Calculated properties

Ni<sub>3</sub>S [Cmcm], (001) plane strained biaxially by +3%
functional: PET-OMat-S (machine-learned potential)
remark: without LO-TO splitting
highest zone-center phonon frequency: 406 cm⁻¹

B<sub>4</sub>AlSb<sub>3</sub>As<sub>2</sub> [Imm2], +2.25% strain along [001], no Poisson relaxation
functional: PET-MAD-S 1.6 (machine-learned potential)
remark: without LO-TO splitting
highest zone-center phonon frequency: 618 cm⁻¹